Task: estimate the PBEsol ΔSCF on r2SCAN+rVV10 geometries result for a surface Hf atom (bonded to 6 O, and to C of the adsorbate; 1.6 Å below the adsorbate-free surface's top heavy atom) beside the adsorbed product of the step Ni(CO)4 → Ni(CO)3* + CO on hydroxylated m-HfO2(-111) with terminal and bridging OH coverages of 2.3 and 2.3 nm⁻² (coverage = 0.76/nm2) (remark: its lab check passed, but had no case like this; the product may have lower forms; less sure, as electrons probably drifted into a level that the hole pulls down; less sure for a transition metal in a compound).
Answer: Hf 4f7/2 chemical shift referenced to the substrate's own Hf 4f7/2 line 0.14 eV